Calculated properties

amorphous SiO2 on an amorphous InGaZnO4 substrate (structural model 2), O vacancy with added N (charge +1; 2.2 Å into the amorphous InGaZnO4 from the interface; nearest its centre are N at 0.0 Å, O at 1.4 Å and Ga at 1.9 Å) in a stack
functional: PBEsol on HSE06 geometries
remark: atoms' shifts narrowly missed their lab check; one small model of the interface; includes a wider rearrangement of the stack; atoms move off their sites
initial-state shift in the 2p binding energy of one gallium atom caused by the defect centered 3.0 Å away: 0.41 eV
change in O 1s binding energy on introducing the defect (initial-state model, 2-atom average at 3.1 Å from the defect centre): 0.30 eV
defect-induced chemical shift of the oxygen 1s binding energy (initial state, one atom, 3rd highest value among 3 environments at 3.2 Å from the defect centre): -0.22 eV
initial-state O 1s BE shift due to the defect for the atom with the 2nd highest of 3 distinct values 3.2 Å from its center: 0.20 eV
defect-induced O 1s BE shift without final-state effects (one atom 3.2 Å from the defect center, maximum signed value of the 3 site types there): 0.36 eV
initial-state shift in the 3d binding energy of one indium atom caused by the defect centered 3.3 Å away: -0.31 eV